DFT results

[r2SCAN+rVV10 with HSE06 band edges] film of rhombohedral ZrCl2 (0001) on tetragonal MnO2 (100): VBO (ZrCl2 relative to MnO2) = 1.47 eV, CBO (ZrCl2 relative to MnO2) = 1.06 eV
[r2SCAN+rVV10 with HSE06 band edges] orthorhombic Pd2B (010)/orthorhombic SrCaSi (100) stack (remark: this method failed a lab check: a barrier's change between two metals on one substrate): Schottky barrier height for electrons = 0.624 eV, Schottky barrier height for holes = 0.217 eV
[r2SCAN+rVV10 with HSE06 band edges] film of rhombohedral CuInO2 (01-12) on trigonal HfS2 (0001): VBO (CuInO2 relative to HfS2) = 0.683 eV, CBO (CuInO2 relative to HfS2) = 0.523 eV
[r2SCAN+rVV10 with HSE06 band edges] tetragonal Ta2Ni (101)/rhombohedral MgCN2 (01-12) stack (remark: this method failed a lab check: a barrier's change between two metals on one substrate): Schottky barrier height for electrons = 1.72 eV, Schottky barrier height for holes = 3.30 eV